Simulation summary

Within ωB97M-V/SMD//B3LYP-D4, the second activated complex formed as HF splits the indium–phosphorus bond of In(OH)2(H2O)-PH2 (a cluster mimicking InP) in aqueous solution (2 further explicit waters, etchant at 1 mol/L, a path on which the metal first binds the new group; at this point: In-F forms and In-O breaks) is found to have a Wiberg index of the scissile In–P bond to the leaving group of 0.41, an intrinsic atomic orbital (IAO) charge on the In center of 1.47 e, an IAO charge on the leaving P of 0.19 e and a Wiberg index of the developing In···F bond of 0.15. the first transition state for hydrolysis of the In-P bond of the InP cluster model In(OH)2(H2O)-PH2 in aqueous solution (no further explicit waters, etchant at 1 mol/L, hydrolysis; at this point: 2 H transfers) was studied in ωB97M-V/SMD//B3LYP-D4, where its Wiberg index of the scissile In–P bond to the leaving group equals 0.70, its intrinsic atomic orbital (IAO) charge on the In center equals 1.45 e and its IAO charge on the leaving P equals -0.07 e.